With a collision-limit estimate on PBE0-D3(BJ) with Lindemann falloff, we obtain for the gas-phase reaction ZrI4 → ZrI3 + I (remark: not checked against measurements) a log10 of an upper bound on the rate constant in s⁻¹ (300 °C, in 100 Pa of N2) of -13.4.
Calculations on the gas-phase reaction RhHF2 → RhF + HF with r²SCAN-D4//PBE0-D3(BJ) (remark: not checked against measurements; the saddle lies below the separated products) yield an activation enthalpy at 298 K (one step) of 92.9 kJ/mol.
Calculations on the vacancy–vacancy complex (v_O–v_O) in m-ZrO2 (charge +1, spin 1/2, on the O site with 4 Zr at a mean 2.21 Å and the O site with 3 Zr at a mean 2.09 Å, about C1 symmetry, nucleus: Zr with 6 O at 2.05 to 2.18 Å, 4.14 Å from the atom with the most spin) with PBEsol on HSE06 geometries yield a net spin on the atom (in its Voronoi cell) of 0.175 electrons.
Calculations on the reaction O-H* + Ru(tmm)(CO)3 → O-Ru(CO)3(tmm·H)* (Ru(tmm)(CO)3 = tricarbonyl(trimethylenemethane)ruthenium) at a full inhibitor layer of 2,2,6,6-tetramethyl-3,5-heptanedione (enol) (bound by Hthd + OH* → C11H19O2* + H2O; 1.4 per nm²), less one molecule per cell, on a-SiO2 with an OH site density of 4.1 sites/nm² (slab cell with a surface area of 1.45 nm²) with r²SCAN+rVV10 (remark: one patch of a glass that a learned potential made; the slab has a lower form) yield a reacting H-C distance at the transition state of 1.24 Å, a reacting Ru-O distance at the transition state of 3.12 Å, a reacting O-H distance at the transition state of 1.54 Å and a reacting Ru-C distance at the transition state of 2.46 Å.
With r²SCAN-D4/SMD//B3LYP-D4, we obtain for the aqueous cleavage of the Si-O bond of Si(OSiH3)2(OH)-OSiH3 (a cluster model of SiO2) by HF2⁻ with NH4⁺ (3 further explicit waters, etchant at 1 mol/L, its parts already together, associative path) (remark: this method missed its lab check) a Gibbs energy barrier at 25 °C (largest rise from the reactants or any minimum reached first) of 49.9 kJ/mol and a log10 of the Eyring rate per bond in s⁻¹ (25 °C, 1 mol/L of preassociated etchant) of 4.1.
With LAK ΔSCF on r²SCAN geometries, we obtain for a metal with a share of the trapped electrons at an O vacancy (charge 0) in a-In2O3 (remark: not checked against measurements; a learned potential made the glass; most sites may ionize in a larger cell; some sites aren't minima in HSE06; some sites include a lasting rearrangement of the glass) a core-level In 3d binding-energy shift (relative to its element's mean in the defect-free film, mean over 21 sites where that is In) of -0.30 eV, a core-level In 3d binding-energy shift (relative to its element's mean in the defect-free film, lowest of 21 sites where that is In) of -0.94 eV, a core-level In 3d binding-energy shift (relative to its element's mean in the defect-free film, highest of 21 sites where that is In) of 0.21 eV, a scatter (1σ) of the core-level In 3d binding-energy shift (over 21 sites where that is In) of 0.24 eV, a core-level In 3d binding-energy shift (relative to its element's mean in the defect-free film, mean over the 4 sites where it's bonded to 3 O) of -0.51 eV and a core-level In 3d binding-energy shift (relative to its element's mean in the defect-free film, mean over the 11 sites where it's bonded to 4 O) of -0.27 eV.
With PBE0-D3(BJ)//ωB97X-D3(BJ), we obtain for the gas-phase dissociative ionization e⁻ + Ta(NtBu)Br → TaBr + NtBu⁺ (rearranged) + 2 e⁻ (remark: not checked against measurements; includes a large, rough spin-orbit shift; a ground state's spin is unsure) a thermochemical threshold energy at 0 K of 11.96 eV.
With HSE, we obtain for polar orthorhombic (space group No. 29) Hf0.5Zr0.5O2 co-substituted with Al (3.12% of cation sites) and Y (3.12% of cation sites) plus compensating O-site vacancies (1.56% of O sites) (unstressed, one Hf15Zr15AlYO63 special quasi-random structure, single-domain, long axis labelled 1, positive 3 along the polarization relative to the fluorite parent phase) (remark: not checked against measurements) an elastic constant C44 of 84 GPa, an elastic constant C55 of 68 GPa and an elastic constant C66 of 111 GPa.
Calculations on W on Hf's site in monoclinic HfO2 in P21/c (net spin 1 μB at charge +1 and 2 μB at charge 0) with HSE (remark: such barriers missed their lab check, and real ones can be far lower) yield a classical capture barrier from the configuration-coordinate curves (electron capture at charge +1) of 0.40 eV and a Marcus capture barrier (electron capture at charge +1) of 0.40 eV.
With r²SCAN+rVV10, we obtain for a freestanding ZnO thin film with (110) surfaces and 5 cation layers derived from the Fm-3m rocksalt structure (clean slab) (remark: not checked against measurements) a surface stress along the cell's 3.01 Å edge (positive if tensile) of -2.16 N/m, a surface stress perpendicular to the cell's 3.01 Å edge (positive if tensile) of 7.24 N/m and a magnitude of the shear surface stress along the cell's 3.01 Å edge of 0.01 N/m.
Calculations on tetragonal ZrO2:Ti (P42/nmc, Ti at 6.25% of cations) (coherent with the (111) plane of the polar phase at -3% biaxial strain, in its own most stable orientation, one SQS supercell (Zr30Ti2O64)) with r²SCAN+rVV10 (remark: this method missed its lab check; the tetragonal cell is distorted, and is tetragonal only on average) yield a mean static permittivity (at fixed strain) of 32.9, a static permittivity normal to the film (at fixed strain, with its fourfold axis at about 55° to the film's normal) of 34.6, a lowest principal static permittivity (at fixed strain) of 16.9, a middle principal static permittivity (at fixed strain) of 37.1 and a highest principal static permittivity (at fixed strain) of 44.7.
Calculations on the reaction Zn-O + H2O → Zn-OH + H-O of one molecule with one Zn-O bond in InGaZnO4 (amorphous) (at one 1.97 Å bond picked for a low transition state, with the attacked Zn bonded to 4 O, and the leaving O to 2 Zn and 2 In at angles of 84°, 113° and 166° to the bond, in the product) with r²SCAN+rVV10 (remark: a learned potential made the glass; other bonds change too; the attacked bond doesn't fully break) yield a distance from the attacked Zn to the leaving O of 2.35 Å, a distance from the attacked Zn to the molecule's O of 2.03 Å, a distance from the molecule's O to the transferred H of 2.44 Å and a distance from the leaving O to the transferred H of 0.99 Å.
With ωB97M-V//ωB97X-D3(BJ), we obtain for the gas-phase protolysis RhCp(CO)2 + N2H4 → Rh(NH2NH)(CO)2 + CpH (remark: this method missed its lab check on transition metals' reaction enthalpies) a reaction enthalpy at 298 K of 93.4 kJ/mol, a Gibbs energy of reaction at 100 °C and 1 bar of 90.8 kJ/mol, a Gibbs energy of reaction at 200 °C and 1 bar of 89.8 kJ/mol, a Gibbs energy of reaction at 300 °C and 1 bar of 88.8 kJ/mol and a Gibbs energy of reaction at 400 °C and 1 bar of 87.8 kJ/mol.
With r²SCAN+rVV10, we obtain for the reaction N-H* + HfCp(NMe2)3 → N-Hf(C5H5)(NMe2)2* + HNMe2 (HfCp(NMe2)3 = (cyclopentadienyl)tris(dimethylamido)hafnium) on a-Si3N4 with 4.3 F/nm² and 4.3 NH/nm² (slab cell with a surface area of 1.16 nm²) (remark: crowded by its periodic images; one patch of a glass that a learned potential made; other bonds change too; the slab has a lower form) a H-N distance at the transition state (a bond that the reaction forms) of 1.45 Å, a Hf-N distance at the transition state (a bond that the reaction forms) of 2.25 Å, a N-H distance at the transition state (a bond that the reaction breaks) of 1.21 Å, a Hf-N distance at the transition state (a bond that the reaction breaks) of 2.23 Å, a lower bound on the transition state's imaginary frequency of 915 cm-1 and a zero-point correction to the transition-state energy (relative to the separated reactants) of 0.08 eV.
With PBE0-D3(BJ)/SMD//B3LYP-D4 with no outer waters, we obtain for the aqueous conversion of [TiO(C2H5NO2)(H2O)4]²⁺ (distorted octahedral, singlet, ligand bound by 1 carboxyl O, protonated at amine N) to [Ti(C2H5NO2)(OH)2(H2O)3]²⁺ (octahedral, singlet, ligand bound by 1 carboxyl O, protonated at amine N) (balanced by liquid water; ligand, in any protonation state: glycinate) (remark: not checked against measurements) a standard Gibbs energy change at 25 °C of -10.9 kJ/mol.
With ωB97M-V//PBE0-D3(BJ), we obtain for the gas-phase reaction GaH2(NHtBu) → GaH2(NH2) + Me2C=CH2 (remark: not checked against measurements) a reaction enthalpy at 298 K of 60.5 kJ/mol, a Gibbs energy of reaction at 298 K and 1 bar of 9 kJ/mol, a Gibbs energy of reaction at 500 K and 1 bar of -28 kJ/mol and a Gibbs energy of reaction at 700 K and 1 bar of -63 kJ/mol.
Calculations on V_O in a-In-Ga-Zn-O (In:Ga:Zn = 1:4:1) (174-atom model no. 6, EF = E_CBM, chemical potential from ½O2) with HISS (remark: a learned potential made the glass; not checked against measurements) yield a formation energy at the most stable site (charge +2) of 4.48 eV and a formation energy at the most stable site (charge 0) of 2.99 eV.
With GGA-PBEsol, we obtain for perovskite SrZrO3 ((111) film at +2% biaxial strain, space group P21/c) (remark: not checked against measurements) a strain energy relative to the stress-free cell of 42.0 meV per formula unit and a mean in-plane stress (positive if tensile) of 5.1 GPa.
With r²SCAN+rVV10 with HSE06 band edges, we obtain for As at an interstitial site (As_i) in rhombohedral InSe (remark: a lower state may be missing) a transition level above valence band (+1/0) of 0.31 eV, a transition level below conduction band (+1/0) of 0.84 eV, a transition level above valence band (0/-1) of 0.81 eV and a transition level below conduction band (0/-1) of 0.34 eV.
Calculations on CeO2 in Fm-3m, #225 (C1 (fluorite) structure, fully relaxed tensile deformation in the [111] direction) with GGA-PBEsol yield a true tensile stress (at 15% tensile strain) of 11.9 GPa, a true tensile stress (at 17.5% tensile strain) of 11.7 GPa and a true tensile stress (at 20% tensile strain) of 11.1 GPa.
With BEEF-vdW + harmonic transition-state theory on rescaled rev-vdW-DF2 geometries and vibrations, we obtain for O diffusion into the Rh(110) surface (1.6 O nm⁻², initial state: lowest-energy site ≤ 2.15 Å deep, final state: lowest-energy site 2.15–4.3 Å deep) a log10 of the rate constant in s⁻¹ (200 °C) of 0.4, a log10 of the rate constant in s⁻¹ (300 °C) of 2.6 and a log10 of the rate constant in s⁻¹ (400 °C) of 4.2.
With r²SCAN+rVV10, we obtain for polar orthorhombic (Pca21) Hf0.5Zr0.5O2 with Ba on 6.25% of the cation sites and compensating vacancies on 3.12% of the O sites ((001) film at -2% biaxial strain, one quasi-random Hf15Zr15Ba2O62 cell, single domain, axis 1 the long one and 3 along the polarization as counted from fluorite) (remark: not checked against measurements) a piezoelectric constant e31 of -0.88 C/m², a piezoelectric constant e32 of -2.02 C/m², a piezoelectric constant e15 of -0.09 C/m² and a piezoelectric constant e24 of 0.59 C/m².
Calculations on a Mg atom occupying a Zr lattice site (Mg_Zr) in HfZrO4 in Cmmm, #65 with DD-RSH-CAM (remark: this charge state isn't settled) yield a distance from the Mg atom to its nearest neighbour, O (charge -2) of 2.14 Å and a displacement of the Mg atom from the lattice site (charge -2) of 0.00 Å.
Calculations on an isolated pair of neutral Ga and Ir atoms (lowest electronic state found, spin-unrestricted) with scalar-relativistic r²SCAN yield a net number of unpaired spins (0.8 Å apart) of 0.00, a net number of unpaired spins (0.9 Å apart) of 0.00, a net number of unpaired spins (1 Å apart) of 0.00, a net number of unpaired spins (1.1 Å apart) of 0.00, a net number of unpaired spins (1.2 Å apart) of 0.00 and a net number of unpaired spins (1.3 Å apart) of 0.00.